Simulation summary

the reaction 1/2 [RuF5]2(g) + 5/4 SiH4(g) → Ru(s) + 5/4 SiF4(g) + 5/2 H2(g) was studied in RPBE//rev-vdW-DF2 (remark: this method missed its lab check, putting depositions too far uphill), where its reaction free energy with each gas at 1 bar (200 °C) equals -10.45 eV, its reaction free energy with each gas at 1 bar (300 °C) equals -10.66 eV and its reaction free energy with each gas at 1 bar (400 °C) equals -10.88 eV.